DFT results

L21 ErAu2In by r2SCAN → calculated VBM–CBM gap 0.00 eV
NbSi4C5 in I-4m2, neutral Si-on-Nb antisite, 50-atom cell, from the pure elements by PBEsol (remark: doubtful: the cells may differ in a second way, such as a distortion that only some of them made, so their differences needn't come from the stated change) → defect formation enthalpy ΔHf -1.59 eV
(0 0 1) anti-B-sesquioxide-type trimagnesium dinitride surface in C2/m, #12, 10.6 Å thick film by HSE06 (remark: doubtful: it includes the strain energy of another functional's geometry) → γ_surf 2.37 J m⁻²
tetragonal AgAlSiSe4 in I-4, #82 by r2SCAN+D3(BJ) → CBM effective mass 0.23 m₀
rhombohedral KRhTe2 in R3m, #160 by PBEsol → Debye temperature (elastic) 215.6 K
antarcticite (CaH12O6Cl2), neutral Cl vacancy (V_{Cl}), 42-atom host supercell by PBEsol → net spin magnetization integrated over the cell 0.926 Bohr magnetons, maximum local spin moment 0.016 Bohr magnetons
(11-20) rhombohedral Pb2TaRuO6 surface in R-3, #148, 11.3 Å thick film by HSE06 → maximum local spin moment 0.699 Bohr magnetons
TiCo, (001) surface slab, roughly 8 Å in thickness, outermost Co sites occupied by Ir by r2SCAN → density of states within about 0.2 eV of the Fermi energy 0.580 states/eV per atom
orthorhombic CrCoB in Fmmm, #69 by PBEsol → calculated VBM–CBM gap 0.00 eV
monoclinic Ba3Sr2SnS6 in C2, #5 by PET-MAD-S 1.6 (machine-learned potential) → enthalpy of formation -2.12 eV per atom
(11-20) rhombohedral In3Ga2As2Sb3 surface in R3m, #160, 8.8 Å thick film by HISS (remark: doubtful: it includes the strain energy of another functional's geometry) → γ_surf 0.54 J m⁻²
(1 1 0) cubic NbFeIrAl surface in F-43m, #216, 6.4 Å thick film by r2SCAN → total magnetic moment per atom 0.43 μ_B/atom
(1 1 1) cubic MgPt3 surface in Pm-3m, #221, 11.3 Å thick film by SCAN+rVV10 → electron work function 5.05 eV
MgTaRuIr in F-43m, (110) surface, 19.8 Å film by HLE16 → calculated VBM–CBM gap 0.00 eV
Ni3ZnAl2 in P4/mmm, (110) surface, 4.1 Å film by HSE06 → calculated VBM–CBM gap 0.00 eV
δ-Pd2Al3, substitutional Y impurity at the Pd site (Y_{Pd}), 1 of 18 replaced by LDA → density of states within about 0.4 eV of the Fermi energy 0.265 states/eV per atom
double perovskite Ba2CdWO6, neutral O vacancy (V_{O}), 30-atom cell, chemical potentials of the pure elements by PBEsol → defect formation enthalpy ΔHf 4.17 eV
tetragonal NbCoAl in I4mm, #107, substitutional W impurity at the Nb site (W_{Nb}), 1 of 9 replaced by HSE06 → density of states within about 0.4 eV of the Fermi energy 0.321 states/eV per atom, spin polarization ratio near the Fermi energy -2.96 %, net spin magnetization integrated over the cell 15.22 Bohr magnetons, maximum local spin moment 1.790 Bohr magnetons
monoclinic LaTiNbO6 in C2, #5, substitutional N impurity at the O site (N_{O}) (site 2 of 6), 1 of 24 replaced by HSE06 → calculated max. energy gap near EF 2.352 eV, calculated energy separation between the highest filled and lowest empty states 1.988 eV, net spin magnetization integrated over the cell 1 Bohr magnetons, maximum local spin moment 0.667 Bohr magnetons
V2MoMn in P4/mmm, neutral Mo vacancy, 32-atom cell by HSE06 → density of states within about 0.4 eV of the Fermi energy 0.521 states/eV per atom
BiSF in Pnma, neutral F interstitial, 24-atom cell by HSE06+D3(BJ) (remark: doubtful) → calculated max. energy gap near EF 1.402 eV
orthorhombic NbV3Rh4In2 in Amm2, #38 by PET-MAD-S 1.6 (machine-learned potential) → bulk modulus 176 GPa
tetragonal BeZnS2 in I-42d, #122, neutral Be vacancy (V_{Be}), 32-atom cell, chemical potentials of the pure elements by PBEsol (remark: doubtful) → defect formation enthalpy ΔHf 4.57 eV
Fe4Co3Ni in Pmmm, neutral Co-on-Ni antisite, 32-atom cell by N12 → density of states within about 0.4 eV of the Fermi energy 1.068 states/eV per atom, spin polarization ratio near the Fermi energy -74.33 %, net spin magnetization integrated over the cell 66.21 Bohr magnetons, maximum local spin moment 2.682 Bohr magnetons
(1 0 0) orthorhombic Ba4ZnO surface in Cmcm, #63, 10.2 Å thick film by MS-PBEl → electron work function 2.11 eV
(11-20) rhombohedral LaNiSi2 surface in R-3m, #166, 3.9 Å thick film by PBEsol → electron work function 3.93 eV
TiRuP in P-62m, (10-10) surface, 5.4 Å film by HSE06 → electron work function 4.03 eV
monoclinic Zn7Al in C2/m, #12, neutral Zn vacancy (V_{Zn}) (next to 12 Zn), 32-atom host supercell by r2SCAN → average displacement of first-nearest-neighbor atoms away from the defect site -0.046 Å, displacement d_max of the most displaced host atom 0.076 Å
(1 1 0) cubic ZrIrCuAl surface in F-43m, #216, 8.9 Å thick film by WC → electron work function 3.94 eV
Ba2Rh3IrSn4 in P-4m2, neutral Ir interstitial, 30-atom cell by r2SCAN → density of states within about 0.4 eV of the Fermi energy 0.560 states/eV per atom
cubic Sc4Hf3ZrIr4Co4 in P-43m, #215 by PET-OMat-S (machine-learned potential) → enthalpy of formation -0.72 eV per atom
(1 0 0) tetragonal CoPdP surface in P4/nmm, #129, 8.9 Å thick film by PBEsol → density of states within about 0.2 eV of the Fermi energy 0.549 states/eV per atom